Computed values

SiHI3(ads) → SiHI2(ads) + I(ads) on Si-terminated TaSi2(10-12) by harmonic transition-state theory on r2SCAN+rVV10//rev-vdW-DF2 (remark: the same calculation in rev-vdW-DF2 missed its lab check on barriers; the surface itself rearranges) -> log10 of the reverse rate coefficient in s⁻¹ per surface site at 300 °C, for unit coverages of the reacting species -3.1
interstitial O near the interface of SiO2 on Si3N4, 0.5 Å into the amorphous Si3N4 from interface 1, bonded to 2 Si at charge +1, bonded to 2 Si at charge -2 by TASK (remark: one site in one model; the glass itself may hold the carrier; the defect moves or rebonds away from this site; its depth differs with its charge; the same calculation in HSE06 missed its lab check) -> ε(0/-1) − E_VBM, a-Si3N4 0.38 eV